Computed values

When Ru(i) in β-molybdenum disilicide (in the growth that favours it most, with chemical potentials relative to the elements of -0.83 eV for Ru) is calculated with r²SCAN with HSE06 band edges (remark: an unsure finite-size correction; a lower state may be missing; not checked against measurements), the formation energy in the -2 charge state with the Fermi level at the valence band maximum is 6.04 eV, the formation energy in the -4 charge state with the Fermi level at the valence band maximum is 7.38 eV and the energy of defect formation with the Fermi level at the gap centre is 5.50 eV.
We ran r²SCAN with HSE06 band edges on As(i) in tetragonal perovskite PTO (in the growth that favours it most, with chemical potentials relative to the elements of 0 eV for As) (remark: a lower state may be missing; an unsure finite-size correction; not checked against measurements) and found that its formation energy in the +5 charge state with the Fermi level at the valence band maximum is -2.93 eV and its formation energy in the +4 charge state with the Fermi level at the valence band maximum is -2.05 eV.
We ran r²SCAN with HSE06 band edges on interstitial Al in WO3 (P21/c) (in the growth that favours it most, with chemical potentials relative to the elements of -4.81 eV for Al) (remark: a lower state may be missing; not checked against measurements) and found that its formation energy in the +3 charge state with the Fermi level at the valence band maximum is -6.70 eV and its energy of defect formation with the Fermi level at the gap centre is -2.04 eV.
When B on P's site in zinc-blende GaP (F-43m) (in the growth that favours it most, with chemical potentials relative to the elements of -0.2 eV for B and -1.05 eV for P) is calculated with r²SCAN with HSE06 band edges (remark: not checked against measurements), the formation energy in the 0 charge state with the Fermi level at the valence band maximum is 3.12 eV, the formation energy in the -1 charge state with the Fermi level at the valence band maximum is 3.31 eV, the formation energy in the -2 charge state with the Fermi level at the valence band maximum is 3.85 eV and the energy of defect formation with the Fermi level at the gap centre is 1.59 eV.
We ran r²SCAN with HSE06 band edges on Rh(Si) in orthorhombic disilicon dinitride oxide (Cmc2_1) (in the growth that favours it most, with chemical potentials relative to the elements of -0.3 eV for Rh and -1.69 eV for Si) (remark: not converged with the cell's size; an unsure finite-size correction; not checked against measurements) and found that its formation energy in the -3 charge state with the Fermi level at the valence band maximum is 19.15 eV and its formation energy in the -4 charge state with the Fermi level at the valence band maximum is 25.14 eV.
We ran r²SCAN with HSE06 band edges on Cr(Ti) in tetragonal BTO (in the growth that favours it most, with chemical potentials relative to the elements of -2.79 eV for Cr and -6.35 eV for Ti) (remark: the perfect host is probably unstable at 0 K; not checked against measurements) and found that its formation energy in the +2 charge state with the Fermi level at the valence band maximum is -2.15 eV, its formation energy in the +1 charge state with the Fermi level at the valence band maximum is -0.95 eV, its formation energy in the 0 charge state with the Fermi level at the valence band maximum is 0.54 eV and its formation energy in the -1 charge state with the Fermi level at the valence band maximum is 2.10 eV.
We ran r²SCAN with HSE06 band edges on Br(O) in monoclinic gallium(III) oxide (on the 4i site with 3 Ga neighbours at a mean 1.91 Å, in the growth that favours it most, with chemical potentials relative to the elements of -1.22 eV for Br and -3.37 eV for O) (remark: not converged with the cell's size; not checked against measurements) and found that its formation energy in the +2 charge state with the Fermi level at the valence band maximum is -1.52 eV, its formation energy in the +1 charge state with the Fermi level at the valence band maximum is -1.07 eV and its energy of defect formation with the Fermi level at the gap centre is 1.03 eV.
We ran r²SCAN+rVV10 with HSE06 band edges on interstitial Co in 3R-MoS2 (R3m) (in the growth that favours it most, with chemical potentials relative to the elements of 0 eV for Co) (remark: a lower state may be missing; not checked against measurements) and found that its formation energy in the +2 charge state with the Fermi level at the valence band maximum is 0.40 eV, its formation energy in the +1 charge state with the Fermi level at the valence band maximum is 0.32 eV, its formation energy in the 0 charge state with the Fermi level at the valence band maximum is 1.12 eV, its formation energy in the -1 charge state with the Fermi level at the valence band maximum is 1.96 eV and its energy of defect formation with the Fermi level at the gap centre is 1.03 eV.
When Ba(Al) in B3 aluminum arsenide (with the pure elements as reservoirs) is calculated with HSE06 (remark: not converged with the cell's size; not checked against measurements), the formation energy in the +1 charge state with the Fermi level at the valence band maximum is 1.32 eV.
We ran r²SCAN with HSE06 band edges on Si(Ce) in ceria (cerium dioxide) (in the growth that favours it most, with chemical potentials relative to the elements of -4.05 eV for Si and -6.16 eV for Ce) (remark: not checked against measurements) and found that its formation energy in the +4 charge state with the Fermi level at the valence band maximum is -1.43 eV, its formation energy in the +3 charge state with the Fermi level at the valence band maximum is -1.00 eV, its formation energy in the +2 charge state with the Fermi level at the valence band maximum is 0.26 eV, its formation energy in the +1 charge state with the Fermi level at the valence band maximum is 2.04 eV, its formation energy in the 0 charge state with the Fermi level at the valence band maximum is 2.73 eV and its energy of defect formation with the Fermi level at the gap centre is 2.73 eV.
We ran r²SCAN+rVV10 with HSE06 band edges on interstitial Si in GeAsSe (Pnna) (in the growth that favours it most, with chemical potentials relative to the elements of -0.51 eV for Si) (remark: a lower state may be missing; the guest may have taken a host atom's site; not checked against measurements) and found that its formation energy in the 0 charge state with the Fermi level at the valence band maximum is 2.62 eV and its energy of defect formation with the Fermi level at the gap centre is 2.62 eV.
When Au(i) in wurtzite zinc oxide (P6_3mc) (in the growth that favours it most, with chemical potentials relative to the elements of 0 eV for Au) is calculated with r²SCAN with HSE06 band edges (remark: a lower state may be missing; an unsure finite-size correction; not checked against measurements), the formation energy in the +3 charge state with the Fermi level at the valence band maximum is 2.58 eV.
When Hf(Sc) in monoclinic ordered Sc0.125Al0.875N (Cm) (an ordered alloy, in the growth that favours it most, with chemical potentials relative to the elements of -3.52 eV for Hf and -3.33 eV for Sc) is calculated with r²SCAN with HSE06 band edges + a polaron self-interaction correction (remark: the host itself is unstable; the chemical potentials are unsure; not checked against measurements), the formation energy in the 0 charge state with the Fermi level at the valence band maximum is 2.44 eV.
When interstitial Pd in ZrO2 (Pca21) (in the growth that favours it most, with chemical potentials relative to the elements of 0 eV for Pd) is calculated with r²SCAN with HSE06 band edges (remark: a lower state may be missing; an unsure finite-size correction; not checked against measurements), the formation energy in the +4 charge state with the Fermi level at the valence band maximum is -2.80 eV.
We ran r²SCAN with HSE06 band edges + a polaron self-interaction correction on Si(i) in B-niobium(V) oxide (C2/c) (in the growth that favours it most, with chemical potentials relative to the elements of -2.67 eV for Si) (remark: a lower state may be missing; not checked against measurements) and found that its formation energy in the +3 charge state with the Fermi level at the valence band maximum is -8.66 eV.
When Br(Se) in 2H-molybdenum diselenide (P6_3/mmc) (in the growth that favours it most, with chemical potentials relative to the elements of -1.09 eV for Br and -1.06 eV for Se) is calculated with r²SCAN+rVV10 with HSE06 band edges (remark: not checked against measurements), the formation energy in the +1 charge state with the Fermi level at the valence band maximum is 0.37 eV, the formation energy in the 0 charge state with the Fermi level at the valence band maximum is 1.42 eV, the formation energy in the -1 charge state with the Fermi level at the valence band maximum is 2.74 eV and the energy of defect formation with the Fermi level at the gap centre is 1.07 eV.
We ran r²SCAN with HSE06 band edges on Zn(i) in beta-silicon nitride (in the growth that favours it most, with chemical potentials relative to the elements of 0 eV for Zn) (remark: a lower state may be missing; an unsure finite-size correction; not checked against measurements) and found that its formation energy in the -4 charge state with the Fermi level at the valence band maximum is 26.92 eV.
We ran r²SCAN with HSE06 band edges on interstitial H in cubic BAs (F-43m) (in the growth that favours it most, with chemical potentials relative to the elements of -0.71 eV for H) (remark: not checked against measurements) and found that its formation energy in the +1 charge state with the Fermi level at the valence band maximum is 2.40 eV, its formation energy in the 0 charge state with the Fermi level at the valence band maximum is 3.07 eV, its formation energy in the -1 charge state with the Fermi level at the valence band maximum is 4.13 eV and its energy of defect formation with the Fermi level at the gap centre is 3.07 eV.
We ran r²SCAN with HSE06 band edges on Sb(Ca) in cubic calcium fluoride (in the growth that favours it most, with chemical potentials relative to the elements of 0 eV for Sb and -6.09 eV for Ca) (remark: not checked against measurements) and found that its formation energy in the +1 charge state with the Fermi level at the valence band maximum is -4.14 eV, its formation energy in the 0 charge state with the Fermi level at the valence band maximum is 2.71 eV, its formation energy in the -1 charge state with the Fermi level at the valence band maximum is 9.47 eV, its formation energy in the -2 charge state with the Fermi level at the valence band maximum is 16.81 eV and its energy of defect formation with the Fermi level at the gap centre is 0.58 eV.
When N(i) in zinc blende Ge0.5Si0.5 (F-43m) (in the growth that favours it most, with chemical potentials relative to the elements of -2.23 eV for N) is calculated with r²SCAN with HSE06 band edges (remark: a lower state may be missing; not checked against measurements), the formation energy in the +1 charge state with the Fermi level at the valence band maximum is 3.64 eV, the formation energy in the 0 charge state with the Fermi level at the valence band maximum is 3.96 eV, the formation energy in the -1 charge state with the Fermi level at the valence band maximum is 4.60 eV and the energy of defect formation with the Fermi level at the gap centre is 3.96 eV.
When F(i) in 2H-tungsten disulfide (in the growth that favours it most, with chemical potentials relative to the elements of -2.94 eV for F) is calculated with r²SCAN+rVV10 with HSE06 band edges + a hydrogenic model with r²SCAN's band mass (remark: a lower state may be missing; not checked against measurements), the formation energy in the 0 charge state with the Fermi level at the valence band maximum is 2.60 eV.
We ran r²SCAN with HSE06 band edges on Pb on Si's site in 3C-SiC (F-43m) (in the growth that favours it most, with chemical potentials relative to the elements of 0 eV for Pb and -0.59 eV for Si) (remark: not converged with the cell's size; not checked against measurements) and found that its formation energy in the 0 charge state with the Fermi level at the valence band maximum is 4.35 eV and its energy of defect formation with the Fermi level at the gap centre is 4.35 eV.
We ran r²SCAN+rVV10 with HSE06 band edges on Si(Se) in hexagonal cadmium selenide (in the growth that favours it most, with chemical potentials relative to the elements of 0 eV for Si and -1.45 eV for Se) (remark: not checked against measurements) and found that its formation energy in the +3 charge state with the Fermi level at the valence band maximum is 1.28 eV, its formation energy in the +2 charge state with the Fermi level at the valence band maximum is 1.56 eV, its formation energy in the +1 charge state with the Fermi level at the valence band maximum is 2.21 eV, its formation energy in the 0 charge state with the Fermi level at the valence band maximum is 2.77 eV, its formation energy in the -1 charge state with the Fermi level at the valence band maximum is 3.85 eV and its formation energy in the -2 charge state with the Fermi level at the valence band maximum is 5.59 eV.
When Sc(Sn) in rutile tin dioxide (P4_2/mnm) (in the growth that favours it most, with chemical potentials relative to the elements of -8.01 eV for Sc and -3.41 eV for Sn) is calculated with r²SCAN with HSE06 band edges + a polaron self-interaction correction (remark: not checked against measurements), the formation energy in the 0 charge state with the Fermi level at the valence band maximum is 2.08 eV.